Computed values

Q: What does r²SCAN+rVV10 shifted to the HSE06 gap give for CsAlPo₂ (C2/c)?
A: The calculated absorption onset energy minus bandgap is 0.29 eV, the lowest photon energy with direct absorption coefficient α_dir ≥ 10 μm⁻¹ is 2.89 eV, the direct-transition absorption coefficient α(589 nm) is 0.00 per μm and the η_max of an ideal 0.5 μm thick solar cell (direct transitions only) is 10.5 %.